Compound	Space group	System	Method	Remark	Result
RbC	Pnma	(010) surface, 7.0 Å film	r2SCAN	-	IP 3.2 eV
CaNi2P4	Fddd, no. 70	(1 0 0) face, film thickness 6.4 Å	HISS	-	DOS near EF (about ±0.2 eV) 0.296 states/eV per atom
tetragonal scheelite bismuth vanadium tetraoxide	-	(1 0 1) face, film thickness 4.7 Å	PBEsol	-	IP 6.6 eV
Sc2InN3	P2/m	Hg substituting for In, 1 in 4	HSE06	doubtful: it includes the strain energy of another functional's geometry	substitutional energy 3.6 eV
Al5GaN2As4	Cm	-	PBEsol	-	ΔHf -0.4 eV per atom
AgHg2BSe4	I-4	K substituting for Ag, 1 in 4	SevenNet-l3i5 (machine-learned potential)	-	substitutional energy -1.1 eV
Sr2Ir4InSb3	P-4m2, no. 115	-	r2SCAN	-	lattice parameter a 4.458 Å; c-axis lattice parameter 11.02 Å
MnSb4Se7	C2/m, no. 12	-	LDA	not the ground state	highest spin magnetic moment among all atomic sites 4.637 μB